{"compound": "bare germanium (001) wafer surface, 2×1 reconstructed", "system": "reaction NH3(g) → NH2* + H* (dissociative adsorption) at neighbouring atoms of two dimers in one row (bare Ge and bare Ge), 2.56 nm² supercell", "method": "r2SCAN+rVV10", "interatomic distance of the newly created N-Ge bond in the reaction product [Å]": 1.86, "interatomic distance of the newly created H-Ge bond in the reaction product [Å]": 1.53}